Simulation summary

When the (20-3) surface of Mn2TaS6 (C2/m) (ending in S (out of MnS2) over S (out of TaS2), S, Mn, S, Mn and TaS2) is calculated with r²SCAN+rVV10, the work function φ is 5.8 eV.

When In4Sn3O12 (P1) is calculated with DFT (r2SCAN), the mean atomic volume is 12 Å³/atom.

We ran hybrid DFT (HSE06) on a defect pair of fluorine in an interstitial position and a sulfur dopant on a carbon site in 4H-silicon carbide and found that its metastable (3+/2+) level relative to the valence band maximum is 1.20 eV and its metastable (3+/2+) level's depth below the conduction band minimum is 1.94 eV.

We ran r²SCAN+rVV10 on the (0001) surface of Y3C2 (R-3m) (ending in Y over C) and found that its E_cleav is 81.3 meV/Å² and its average surface stress (f_xx + f_yy)/2 (positive in tension) is -0.2 N/m.